α-quartz SiO2 (P3221), Zr on Si's site next to interstitial O, charge 0, atom: O with 1 O at 1.52 Å, 1 Si at 1.68 Å and 1 Zr at 2.17 Å, bonded to the defect's own O / r2SCAN / O Bader charge q (ground state) -0.89 e / Δq<sub>Bader</sub>(O) relative to the pristine bulk 0.73 e